Simulation summary

Crystal, Space group, Theory, Result
Ba2Mg2Bi3, "C2/m, No. 12", r²SCAN+rVV10, ρ 6.30 g/cm^3; formation energy ΔEcp relative to the most competing phases 3 meV/atom; energy of cohesion 3.13 eV per atom
ScZr11N16, "Pm, No. 6", DFT-r2SCAN, ρ 6.10 g/cm^3; formation energy ΔEcp relative to the most competing phases 56 meV/atom; energy of cohesion 6.87 eV per atom; DOS at EF 0.21 per eV per atom
Gd2Cr3O12, "Fddd, No. 70", DFT-r2SCAN, ρ 4.52 g/cm^3; formation energy ΔEcp relative to the most competing phases 9 meV/atom; energy of cohesion 5.55 eV per atom
TlSbF6, R-3, DFT-r2SCAN, ρ 5.66 g/cm^3; formation energy ΔEcp relative to the most competing phases -169 meV/atom; energy of cohesion 3.71 eV per atom